DFT results

crystal, space group, case, functional, remark, result
*CH₃CH(CH₃)OH → *CH₃CH(CH₂)OH + *H on Ru(0001) predosed with chlorine to 5.9 atoms nm⁻², -, 1.02 nm² cell, harmonic transition-state theory on r²SCAN+rVV10//rev-vdW-DF2, "the same calculation in rev-vdW-DF2 missed its lab check on clean surfaces' barriers; may be too fast, as any rise to the separated fragments isn't counted", "200 °C forward rate constant, log10(k/s⁻¹) 5.4; 300 °C forward rate constant, log10(k/s⁻¹) 6.5; 400 °C forward rate constant, log10(k/s⁻¹) 7.3"
cubic yttrium oxide, "Ia-3, no. 206", "Hᵢ-Ge_Y pair, charge +1, spin 1/2, on the Y site with 6 O at a mean 2.28 Å, about C1 symmetry, nucleus: Ge with 3 O at 1.81 to 1.85 Å, part of the defect and with the most spin", DD-PBE0 on HSE06 geometries, this charge is never the stable one, nuclear quadrupole coupling constant C_Q of ⁷³Ge -21.3 MHz; site spin magnetisation (Voronoi-cell integration) 0.347 electrons
AlAs (aluminum arsenide), "F-43m, no. 216", "struck Al lattice atom, bonded to 4 As, 144-atom cell at 0 K, kicked about 3° off [-1-1-1], 68° from pointing at a bonded neighbour, on a line that passes 2.1 Å from the As atom 4.2 Å ahead, one trajectory after a recoil of 9.09 eV", r²SCAN molecular dynamics, -, time to peak potential energy 142.4 fs; PKA displacement at the potential energy maximum 5.06 Å; closest approach between any two aluminum atoms in the cell 2.51 Å; minimum Al–As distance reached in the cell 2.18 Å; closest approach between any two arsenic atoms in the cell 3.40 Å
Pd substituted at the W position in non-crystalline W₅₀Si₂₀N₃₀, -, mean over sites, PBEsol on r²SCAN geometries, not checked against measurements; a learned potential made the glass, substitutional energy with respect to bulk palladium and bulk tungsten 0.63 eV
β-Si3N4(0001) with 6.0 NH2 and 6.0 NH per nm², -, "band of the bend of CH bonded to two C and Ru (the 6th highest in wavenumber of 7 such; 2 modes per cell) at the reacting site after the step Ru(chd)(CO)3 → Ru(chd)(CO)2* + CO (chd = 1,3-cyclohexadiene), 1.5 nm² cell", GGA-PBEsol, such values missed their lab check in r2SCAN+rVV10; the product may have lower forms, intensity-weighted band centre (harmonic) 909 1/cm
the gas-phase oxidative addition Pt(CH2CHCH2)2 + SiHCl3 → PtH(CH2CHCH2)2(SiCl3), -, -, transition-state theory with Eckart tunneling on ωB97M-V//ωB97X-D3(BJ), this method missed its lab check on rates; may be far slower at low pressure, log10 k_HPL at 100 °C (k in cm³/molecule/s) -19.6; log10 k_HPL at 200 °C (k in cm³/molecule/s) -18.7; log10 k_HPL at 300 °C (k in cm³/molecule/s) -18.1; log10 k_HPL at 400 °C (k in cm³/molecule/s) -17.6
C, Fd-3m, "Al on C's site next to Be on C's site, charge 0, spin 1/2, about Cs symmetry, nucleus: C with 3 C at 1.51 to 1.58 Å, 1 Be at 1.64 Å and 1 Al at 2.17 Å, 4.11 Å from the atom with the most spin", r²SCAN on HSE06 geometries, -, site spin magnetisation (Voronoi-cell integration) 0.034 electrons
"dangling bond on Si back-bonded to one Ge, one O and one Si near the interface between SiO₂ and Si₀.₅Ge₀.₅(001) strained to the Si lattice", -, "0.7 Å into the Si0.5Ge0.5 from interface 2, total charge 0, reaction: Si-H + H′2 → Si-H′ + HH′", r²SCAN+rVV10, one path at one site in one model; the products have a lower arrangement; the same calculation in HSE06 missed its lab check, reverse activation energy 1.38 eV
2H-aluminum nitride, -, "Zr_Al-Mg_Al pair, charge +1, spin 1/2, about Cs symmetry, nucleus: Zr with 5 N at 2.03 to 2.91 Å, part of the defect, 5.03 Å from the atom with the most spin", DD-PBE0 on HSE06 geometries, "the isotropic part is numerically unsure by about 3 MHz; rough, as it's sensitive to the k-mesh; the isotropic part lacks core polarization", ⁹¹Zr isotropic hyperfine coupling constant -4.57 MHz
alpha-alumina, -, "Zr_Al center, net spin 0 μB at charge +1 and 1 μB at charge 0", HISS, this method missed its lab check, (+1/0) charge transition level above the VBM 6.72 eV; (+1/0) charge transition level below the CBM 2.73 eV
antipolar o-Hf₀.₅Zr₀.₅O₂ (Pbca) doped with 3.12 cat.% Y and with F on 1.56% of the anion sites, -, "stress-free, one quasi-random Zr16Hf15YO63F cell", r²SCAN+rVV10, -, average Bader charge of Y 2.26 e; average Bader charge of Hf 2.73 e; average Bader charge of Zr 2.69 e; average Bader charge of O -1.36 e; average Bader charge of F -0.82 e
Y-substituted m-phase HfO₂ (P21/c) with an Y cation fraction of 12.5% and a compensating O-vacancy fraction of 3.12%, -, "clamped to the polar phase's (001) plane at +2% biaxial strain, in its own lowest orientation, one quasi-random Hf28Y4O62 cell", GGA-PBEsol, not checked against measurements, energy relative to the polar orthorhombic Pca2_1 film -63.5 meV per formula unit
"hydroxylated hexagonal La2O3(0001), with 10.0 OH per nm²", -, "W atom (in F5W; bonded to 5 F, and to 2 O of the surface) of the adsorbed product of the step O-H* + WF6 → O-WF5* + HF, coverage 0.83 per nm²", HSE06 ΔSCF on r²SCAN+rVV10 geometries, "not checked against measurements; one of several forms of this termination; the surface is metastable, as it has a lower form; the product may have lower forms; a little less sure, as it converged slowly; less sure for a transition metal in a compound", W 4f7/2 binding energy shift relative to W bonded to 6 F in gas-phase WF₆ -6.38 eV
H/Si(001)-(2×1) (fully covered apart from the reacting sites), -, "band of the Ge-Si stretch of SiH3 bonded to Ge (one mode per cell) at the reacting site after the step SiH3Cl(g) → SiH3* + Cl* (at neighbouring atoms of two dimers in one row (bare Ge and bare Ge)), 2.4 nm² cell", GGA-PBEsol, the product may have lower forms, ν̃_harm 342 1/cm
corundum-type gallium oxide, -, Agᵢ center, r²SCAN with HSE06 band edges + a hydrogenic model with r²SCAN's band mass, a lower state may be missing; less sure for a partly filled d or f shell; the host's gap may be too narrow, (+1/0) charge transition level above the VBM 4.62 eV; (+1/0) charge transition level below the CBM 0.02 eV
gaseous YCl3(py), -, name: trichloro(pyridine)yttrium, ωB97M-V//ωB97X-D3(BJ), not checked against measurements, vertical IP 10.67 eV; adiabatic IE 9.62 eV; EA (vertical) 0.88 eV; EA (adiabatic) 1.44 eV; negative-ion vertical detachment energy 1.80 eV